First-principles data

1. shorted capacitor of polar (Pca21) Hf0.5Zr0.5O2 (001) on Ti-ended TiN(111) and under RuAl(110), 8 cation planes thick, ordered alloy, rock-salt TiN and CsCl-type RuAl strained to fit the film, abrupt single-domain model, polarization counted from cubic fluorite, polarized toward the top interface, at the interface that the polarization points away from: r²SCAN+rVV10 (remark: not checked against measurements) interfacial O–Ti contact density (O in the film, Ti in the electrode) 22.7 per nm², shortest distance from a film oxygen atom to an electrode titanium atom 2.07 Å, interatomic distance averaged over O(film)···Ti(electrode) contacts 2.15 Å, interfacial Zr–Ti contact density (Zr in the film, Ti in the electrode) 12.6 per nm², shortest distance from a film zirconium atom to an electrode titanium atom 2.94 Å, interatomic distance averaged over Zr(film)···Ti(electrode) contacts 3.44 Å
2. TiN/Al0.67Sc0.33N/TiN stack in short circuit ((0001)-oriented wurtzite film, Ti-terminated (111) electrodes), 8 cation planes thick, ordered alloy with zigzag chains of the rarer cation, rock-salt TiN strained to fit the film, abrupt single-domain model, with 1 N removed and 1 O added for each outermost cation at its top interface, polarized away from the top interface, at the interface that the polarization points away from: r²SCAN+rVV10 (remark: not checked against measurements; the electrode is strained by up to 5.6%) interfacial O–Ti contact density (O in the film, Ti in the electrode) 18.1 per nm², shortest distance from a film oxygen atom to an electrode titanium atom 2.03 Å, interatomic distance averaged over O(film)···Ti(electrode) contacts 2.26 Å, interfacial Sc–Ti contact density (Sc in the film, Ti in the electrode) 18.1 per nm², shortest distance from a film scandium atom to an electrode titanium atom 2.73 Å, interatomic distance averaged over Sc(film)···Ti(electrode) contacts 3.42 Å